## tetragonal Pd₆ZrLa (P4/mmm, No. 123), +1.5% [100] uniaxial strain, lateral dimensions fixed
r²SCAN-L results
density of states within about 0.2 eV of the Fermi level: 0.197 states/eV per atom
energy relative to the unstrained cell: 2.335 meV/atom
uniaxial stress, positive in tension: 3.007 GPa

## trigonal ordered Al₀.₅In₀.₅N (P3m1, No. 156)
LDA results
elastic constant C13: 99.02 GPa
elastic constant C33: 351.7 GPa
elastic constant C44: 65.33 GPa
Poisson's ratio (Hill average): 0.295
Vickers hardness (empirical estimate): 12.00 GPa
longitudinal speed of sound in a polycrystal: 7.008 km/s

## tetragonal Al₂Ba₂O₅ (P4/mmm, No. 123)
r2SCAN results
volume: 13 Å³ per atom

## monoclinic Cu₂AgNi (P2/m, No. 10)
optB86b-vdW results
volume: 13 Å³ per atom

## Nb4TiC4 (I4/m)
MACE-MPA-0 (machine-learned potential) results
remark: without LO-TO splitting
top optical phonon: 708 cm⁻¹

## monoclinic AgAu (P2₁/m, No. 11)
HSE06 results
remark: doubtful: it includes the strain energy of another functional's geometry
energy of formation: 0.0 eV per atom
experiment: Ag0.5Au0.5 (alloy, Fm-3m): formation enthalpy = -0.95 kcal/mol (solid solution)

## tetragonal UCu₄O₅ (I4/m, No. 87)
PBEsol results
remark: without LO-TO splitting
top optical phonon: 636 cm⁻¹

## rhombohedral ZrCdO₃ (R3̄c, No. 167)
N12 results
mean electron mass: 0.42 electron masses

## tetragonal AuCs₅O₂Te (P4/mmm, No. 123)
LAK results
mean electron mass: 1.02 electron masses

## orthorhombic Fe₂AgSbTe₄ (Fmm2, No. 42)
r²SCAN+rVV10 results
remark: not the ground state
theoretical band gap: 0.0 eV

## Zn2Cd2S2SeTe (Ama2)
PBEsol results
remark: doubtful: the gap is so narrow that the bands may be inverted
hole mass (harmonic mean over directions): 0.181 m_e

## hexagonal FeReGe (P6₃/mmc, No. 194)
r2SCAN results
energy of formation: 0.3 eV per atom